Calculated properties

SevenNet-0 (machine-learned potential) gives Zn₂SrGe₂ in I4/mmm, No. 139 (under biaxial strain of +2% in the (001) plane, other dimensions fixed) a strain energy per atom of 5.087 meV/atom and an average in-plane stress (tensile positive) of 1.839 GPa.
GGA-PBEsol predicts that MoRuSi in P-62m (remark: doubtful: the average over energy may be far from the value at the Fermi level itself, and can even change the other way) has a density of electronic states g(E) within roughly 0.2 eV on either side of the Fermi level of 1.024 states/eV per atom.
DFT-LDA gives GaSc₃O₆ in R3, No. 146 (under 12 GPa) an atomic volume of 10.2 Å3/atom.
PBE+D3 gives indium(III) antimonide (InSb) (uniaxially strained by -1% along [111]) a lowest optical phonon frequency at Γ (imaginary shown as negative) of 171.9 cm^-1.
WC gives NbBiAlLiO₆ in Pm, No. 6 (remark: doubtful: it includes the strain energy of another functional's geometry) an E_f of -2.39 eV atom⁻¹.
PET-OMAD-S+D3(BJ) (machine-learned potential) predicts that ZnMgO₂ in P3m1, No. 156 (uniaxially strained by +1% along [0001]) has an atomic volume of 11.7 Å3/atom.
GGA-PBEsol gives Hg₂Ag₃Zr₃ in Pmm2, No. 25 (under 2 GPa) a unit-cell edge length a of 4.932 Å, a unit cell dimension b of 5.844 Å, a unit-cell parameter c of 5.303 Å, a density of 10.85 g/cm³, a mean nearest-neighbour distance of 2.890 Å and a minimum first-shell coordination distance d_min of Ag of 2.838 Å.
GGA-PBEsol predicts that AuLiO₂ in C2/c, No. 15 has a calculated smallest direct gap of 1.337 eV.